Computed values

crystal  space group  system  theory  remark  result  measured
HfO2  C2/m  -  DFT (r2SCAN)  -  mass per unit volume 8.138 g/cm³; average nearest-neighbor distance ⟨dNN⟩ 1.984 Å; a-axis lattice constant 13.08 Å; b-axis lattice constant 3.950 Å; unit-cell parameter c 6.961 Å; interaxial angle β in the conventional cell 107.1 deg  HfO2 (tetragonal, P42/nmc): density = 10.01 g/cm³ (theoretical density)
Nb3Ir5  Amm2  -  DFT (r2SCAN)  -  mass per unit volume 16.75 g/cm³; average nearest-neighbor distance ⟨dNN⟩ 2.727 Å; a-axis lattice constant 4.524 Å; b-axis lattice constant 5.603 Å; unit-cell parameter c 9.697 Å; mean distance d_avg of the 12 nearest atoms from the Nb site 2.798 Å  -
SbInF6  R-3  -  DFT (r2SCAN)  doubtful  mass per unit volume 4.426 g/cm³; a-axis lattice constant 5.488 Å; unit-cell parameter c 15.13 Å  -
NbTiN2  Pmc21  -  DFT (r2SCAN)  -  mass per unit volume 6.809 g/cm³; average nearest-neighbor distance ⟨dNN⟩ 2.175 Å; a-axis lattice constant 2.782 Å; b-axis lattice constant 5.849 Å; unit-cell parameter c 5.059 Å; mean distance d_avg of the 6 nearest atoms from the Ti site 2.172 Å  -
Hf2Co  I4/mcm  -  DFT (r2SCAN)  -  mass per unit volume 12.94 g/cm³; average nearest-neighbor distance ⟨dNN⟩ 2.676 Å; a-axis lattice constant 6.222 Å; unit-cell parameter c 5.515 Å; mean distance d_avg of the 15 nearest atoms from the Hf site 3.131 Å  -
CaPtSiN  P4/nmm  -  DFT (r2SCAN)  -  mass per unit volume 7.224 g/cm³; average nearest-neighbor distance ⟨dNN⟩ 2.019 Å; a-axis lattice constant 3.860 Å; unit-cell parameter c 8.554 Å; mean distance d_avg of the 4 nearest atoms from the Pt site 2.423 Å  -
TiAg3  P63/mmc  -  DFT (r2SCAN)  -  mass per unit volume 8.924 g/cm³; average nearest-neighbor distance ⟨dNN⟩ 2.883 Å; a-axis lattice constant 5.840 Å; unit-cell parameter c 4.680 Å; average bond length from Ti to its 12 closest atoms 2.901 Å; average bond length from Ag to its 12 closest atoms 2.902 Å  -
Ta5Mo3  Cmmm  -  DFT (r2SCAN)  -  mass per unit volume 14.55 g/cm³; average nearest-neighbor distance ⟨dNN⟩ 2.753 Å; a-axis lattice constant 9.010 Å; b-axis lattice constant 9.343 Å; unit-cell parameter c 3.234 Å; mean distance d_avg of the 8 nearest atoms from the Ta site 2.813 Å  -
Fe3Sn2Pb  Amm2  -  DFT (r2SCAN)  -  mass per unit volume 8.853 g/cm³; average nearest-neighbor distance ⟨dNN⟩ 2.663 Å; average bond length from Sn to its 6 closest atoms 2.714 Å; average bond length from Pb to its 6 closest atoms 2.810 Å  -
InGa2B2P5  R3m  -  DFT (r2SCAN)  -  mass per unit volume 4.034 g/cm³; average nearest-neighbor distance ⟨dNN⟩ 2.151 Å; a-axis lattice constant 3.658 Å; unit-cell parameter c 45.90 Å; average first-shell bond length around the P site 2.203 Å  -
InGeCrF6  P3  -  rVV10  -  mass per unit volume 3.985 g/cm³; average nearest-neighbor distance ⟨dNN⟩ 2.012 Å; a-axis lattice constant 5.702 Å  -
Ag3AuSe2  R32  -  DFT (r2SCAN)  -  mass per unit volume 7.306 g/cm³; average nearest-neighbor distance ⟨dNN⟩ 2.483 Å; a-axis lattice constant 7.843 Å; unit-cell parameter c 8.683 Å; mean distance d_avg of the 4 nearest atoms from the Se site 2.515 Å  Ag3AuSe2 (fischesserite, I4132): density = 9.05 g/cm³ (calculated from X-ray cell)
Ni3PdIn8  Pm-3m  -  DFT (r2SCAN)  -  mass per unit volume 8.268 g/cm³; average nearest-neighbor distance ⟨dNN⟩ 2.685 Å; a-axis lattice constant 6.225 Å; average bond length from Pd to its 8 closest atoms 2.745 Å; average bond length from Ni to its 8 closest atoms 2.679 Å  -
Mg3Au2Cu  Cmmm  -  DFT (r2SCAN)  -  mass per unit volume 8.748 g/cm³; average nearest-neighbor distance ⟨dNN⟩ 2.764 Å; a-axis lattice constant 4.523 Å; b-axis lattice constant 13.56 Å; unit-cell parameter c 3.283 Å; mean distance d_avg of the 14 nearest atoms from the Au site 2.987 Å  -
Na5LiTePo2  Imm2  -  DFT (r2SCAN)  -  mass per unit volume 3.812 g/cm³; average nearest-neighbor distance ⟨dNN⟩ 3.086 Å; a-axis lattice constant 5.164 Å; b-axis lattice constant 15.43 Å; unit-cell parameter c 7.295 Å; average bond length from Na to its 4 closest atoms 3.176 Å  -
Ag2HgSnSe4  I-42m  -  DFT (r2SCAN)  -  mass per unit volume 6.265 g/cm³; average nearest-neighbor distance ⟨dNN⟩ 2.603 Å; a-axis lattice constant 6.037 Å; unit-cell parameter c 12.38 Å; mean distance d_avg of the 4 nearest atoms from the Hg site 2.702 Å  Ag2HgSnSe4 (orthorhombic, Pmn21): density = 6.523 g/cm³ (calculated from X-ray data)
Sc3MnPb2  P-3m1  -  DFT-PBEsol  -  mass per unit volume 7.873 g/cm³; average nearest-neighbor distance ⟨dNN⟩ 2.943 Å; a-axis lattice constant 4.931 Å; unit-cell parameter c 6.052 Å; average bond length from Sc to its 11 closest atoms 3.139 Å; average bond length from Mn to its 11 closest atoms 3.134 Å  -
SrIn2P2  R-3m  -  DFT (r2SCAN)  -  mass per unit volume 4.760 g/cm³; average nearest-neighbor distance ⟨dNN⟩ 2.727 Å; a-axis lattice constant 4.128 Å; unit-cell parameter c 26.89 Å; mean distance d_avg of the 6 nearest atoms from the Sr site 3.082 Å  -
Ni2GaAl  Fm-3m  -  DFT (r2SCAN)  -  mass per unit volume 7.531 g/cm³; average nearest-neighbor distance ⟨dNN⟩ 2.484 Å; a-axis lattice constant 5.737 Å; mean distance d_avg of the 8 nearest atoms from the Ni site 2.484 Å  -
Au2GeSe2Te  Imm2  -  DFT (r2SCAN)  -  mass per unit volume 7.702 g/cm³; average nearest-neighbor distance ⟨dNN⟩ 2.497 Å; a-axis lattice constant 4.347 Å; b-axis lattice constant 12.33 Å; unit-cell parameter c 6.049 Å; mean distance d_avg of the 4 nearest atoms from the Au site 2.639 Å  -
Hf3GeC  Cmcm  -  DFT (r2SCAN)  -  mass per unit volume 12.34 g/cm³; average nearest-neighbor distance ⟨dNN⟩ 2.373 Å; a-axis lattice constant 3.455 Å; b-axis lattice constant 11.09 Å; unit-cell parameter c 8.711 Å; mean distance d_avg of the 8 nearest atoms from the Ge site 2.819 Å  -
fcc platinum  -  [001] axis strained uniaxially by +1%  DFT (r2SCAN)  -  mass per unit volume 21.15 g/cm³; average nearest-neighbor distance ⟨dNN⟩ 2.774 Å; distance from platinum to the closest atom in its first coordination shell 2.774 Å; longest Pt–neighbour distance in the first coordination sphere 2.794 Å; mean strain normal to the load axis -0.405 %  unstrained Pt (Fm-3m): density = 21.44 g/cm³ (polycrystal, tube)
Ta2TiWC3  R3m  -  DFT (r2SCAN)  -  mass per unit volume 12.75 g/cm³; average nearest-neighbor distance ⟨dNN⟩ 2.150 Å; a-axis lattice constant 3.083 Å; unit-cell parameter c 29.90 Å; mean distance d_avg of the 6 nearest atoms from the Ti site 2.179 Å  -
CdGaAsTe  R3m  -  DFT (r2SCAN)  -  mass per unit volume 5.621 g/cm³; average nearest-neighbor distance ⟨dNN⟩ 2.591 Å; a-axis lattice constant 4.241 Å; unit-cell parameter c 21.89 Å; mean distance d_avg of the 4 nearest atoms from the Te site 2.753 Å  -
Cu5Al  Cmmm  -  DFT (r2SCAN)  -  mass per unit volume 8.045 g/cm³; average nearest-neighbor distance ⟨dNN⟩ 2.540 Å; a-axis lattice constant 3.626 Å; b-axis lattice constant 10.78 Å; unit-cell parameter c 3.639 Å; mean distance d_avg of the 12 nearest atoms from the Cu site 2.559 Å  -
KSbSe2  C2/c  -  DFT (r2SCAN)  -  mass per unit volume 3.945 g/cm³; average nearest-neighbor distance ⟨dNN⟩ 2.764 Å; a-axis lattice constant 9.080 Å; b-axis lattice constant 9.576 Å; unit-cell parameter c 7.244 Å; interaxial angle β in the conventional cell 121.5 deg  -
SrCaN12  F222  -  hybrid DFT (HSE06)  -  mass per unit volume 2.448 g/cm³; average nearest-neighbor distance ⟨dNN⟩ 1.374 Å; a-axis lattice constant 6.002 Å; b-axis lattice constant 11.35 Å; unit-cell parameter c 11.79 Å; average bond length from Sr to its 8 closest atoms 2.706 Å  -
SnWS3Se  P3m1  -  r2SCAN+rVV10  -  mass per unit volume 6.222 g/cm³; average nearest-neighbor distance ⟨dNN⟩ 2.515 Å; a-axis lattice constant 3.511 Å; unit-cell parameter c 11.94 Å; mean distance d_avg of the 6 nearest atoms from the W site 2.463 Å  -
Pb2Se3S  Fmm2  -  DFT (r2SCAN)  -  mass per unit volume 7.154 g/cm³; average nearest-neighbor distance ⟨dNN⟩ 2.587 Å; a-axis lattice constant 7.742 Å; b-axis lattice constant 9.050 Å; unit-cell parameter c 9.054 Å; average nearest-neighbor distance for selenium atoms 2.326 Å  -
Na2TaNbO6  Imm2  -  hybrid DFT (HSE06)  -  mass per unit volume 5.618 g/cm³; average nearest-neighbor distance ⟨dNN⟩ 2.022 Å; a-axis lattice constant 5.579 Å; b-axis lattice constant 7.833 Å; unit-cell parameter c 5.625 Å; mean distance d_avg of the 12 nearest atoms from the Na site 2.800 Å  -
Al4PAs2Sb  I-4  -  DFT (r2SCAN)  -  mass per unit volume 3.589 g/cm³; average nearest-neighbor distance ⟨dNN⟩ 2.448 Å; a-axis lattice constant 5.751 Å; unit-cell parameter c 11.48 Å; mean distance d_avg of the 4 nearest atoms from the Al site 2.492 Å  -
ZrAuAg4  P6/mmm  -  DFT (r2SCAN)  -  mass per unit volume 10.95 g/cm³; average nearest-neighbor distance ⟨dNN⟩ 2.758 Å; a-axis lattice constant 4.772 Å; unit-cell parameter c 5.533 Å; mean distance d_avg of the 3 nearest atoms from the Ag site 2.755 Å  -